Q: What does r²SCAN+U give for NaNiCO7S (P21)?
A: The energy offset ΔE to the next same-spin valence band is 0.02 eV.

Task: estimate the r²SCAN+U result for MnF3 (manganic fluoride) (P42/mnm).
Answer: energy offset ΔE to the next same-spin valence band 1.36 eV

Q: What does r²SCAN+rVV10 give for U2Tl3KTe6 (C2/m)?
A: The energy offset ΔE to the next same-spin valence band is 0.03 eV.

Task: estimate the DFT-r2SCAN result for Cu2S3O12 (R-3).
Answer: energy offset ΔE to the next same-spin valence band 0.00 eV and energy offset to the valence-band maximum of the other spin channel 0.07 eV

Q: What does DFT-r2SCAN give for NpPdLi2O6 (R3)?
A: The energy offset ΔE to the next same-spin valence band is 0.18 eV and the energy offset to the valence-band maximum of the other spin channel is 0.26 eV.

Task: estimate the r²SCAN+U result for CaMoO3 (P21/c).
Answer: energy offset ΔE to the next same-spin valence band 0.02 eV

Task: estimate the DFT-r2SCAN result for VY3Li3S8 (R-3m).
Answer: energy offset ΔE to the next same-spin valence band 0.00 eV

Q: What does r²SCAN+U give for Co2La3CaO8 (Cm)?
A: The energy offset ΔE to the next same-spin valence band is 0.27 eV.